When P3_121 BaZnO2(10-10) deposited on P4_2/mnm TiO2(110) is calculated with r2SCAN+rVV10 with HSE06 band edges, the valence band offset (BaZnO2 relative to TiO2) is -0.0183 eV and the conduction band offset (BaZnO2 relative to TiO2) is 0.587 eV.

When Pbcm CaNb2O4(010) deposited on C2/m MnPS3(001) is calculated with r2SCAN+rVV10 with HSE06 band edges, the valence band offset (CaNb2O4 relative to MnPS3) is 2.00 eV and the conduction band offset (CaNb2O4 relative to MnPS3) is 1.11 eV.